Simulation summary

formula; case; functional; remark; result
the (22-43)[1-100] symmetric tilt grain boundary in hcp Ru; -; RPBE; the same calculation in r2SCAN missed its lab check; excess energy of the grain boundary per unit area 1.931 J/m²
(30-32) twin in MoP (WC prototype); -; RPBE; not checked against measurements; excess energy of the grain boundary per unit area 1.475 J/m²
Σ43 (335)[1-10] symmetric tilt grain boundary in diamond-cubic Si; -; r²SCAN; "not checked against measurements; may depend on the cell's size"; "excess energy of the grain boundary per unit area 0.394 J/m²; ΔV/A 0.27 Å"
Σ5 (11 7 0)/(13 1 0)[001] asymmetric tilt grain boundary in bcc Mo; -; GGA-PBEsol; the same calculation in r2SCAN missed its lab check; excess energy of the grain boundary per unit area 2.046 J/m²
Σ73 (661)[1-10] symmetric tilt grain boundary in fcc Cu; -; RPBE; the same calculation in r2SCAN missed its lab check; excess energy of the grain boundary per unit area 0.559 J/m²
the Σ3 (112)[1-10] symmetric tilt grain boundary in fcc Ir; -; r²SCAN; this method missed its lab check; "excess energy of the grain boundary per unit area 0.97 J/m²; ΔV/A 0.23 Å"
Σ3 [1-10] asymmetric tilt CSL boundary joining the (55-1) and (117) planes in diamond-cubic germanium; -; HSE; "not checked against measurements; may depend on the cell's size"; excess energy of the grain boundary per unit area 0.454 J/m²
Σ83 [11-2]/(735) STGB of an fcc rhodium bicrystal; -; RPBE; the same calculation in r2SCAN missed its lab check; excess energy of the grain boundary per unit area 1.271 J/m²
(33-61) twin boundary in WC-type WC; -; r²SCAN; not checked against measurements; "excess energy of the grain boundary per unit area 4.331 J/m²; ΔV/A 0.39 Å"
83° (1 0 -1)/(-3 3 -2) asymmetric grain boundary in C11b MoSi₂; -; r²SCAN; not checked against measurements; excess energy of the grain boundary per unit area 1.84 J/m²
Σ49 (853)[-111] symmetric tilt grain boundary in fcc Al; -; RPBE; the same calculation in r2SCAN missed its lab check; excess energy of the grain boundary per unit area 0.505 J/m²
asymmetric 38° (-1 0 -2)/(-3 0 -1) GB in C54-phase TiSi₂; a-axis shortest, c-axis longest; RPBE; not checked against measurements; excess energy of the grain boundary per unit area 1.22 J/m²
asymmetric 50.1° grain boundary (2 -3 0)/(-2 8 -7) (Σ39) in L12 Al3Sc; -; r²SCAN; not checked against measurements; excess energy of the grain boundary per unit area 1.18 J/m²
CsCl-type IrAl with a Σ19 (532)[-111] symmetric tilt grain boundary; -; GGA-PBEsol; "not checked against measurements; may depend on the cell's size"; excess energy of the grain boundary per unit area 1.200 J/m²